α-GeTe (space group R3m), Zn on Ge's site, in the growth that favours it most | r²SCAN+rVV10 with HSE06 band edges (remark: further charges may be stable) | formation energy with Fermi level at valence band top (charge 0): 0.62 eV | formation energy with Fermi level at valence band top (charge -1): 1.37 eV
orthorhombic W3Y2O12, oxygen interstitial, in the growth that favours it most | r²SCAN with HSE06 band edges | formation energy with Fermi level at valence band top (charge +2): 1.24 eV | formation energy with Fermi level at valence band top (charge +1): 1.14 eV | formation energy with Fermi level at valence band top (charge 0): 2.15 eV | formation energy with Fermi level at valence band top (charge -1): 5.58 eV | formation energy with Fermi level at valence band top (charge -2): 9.46 eV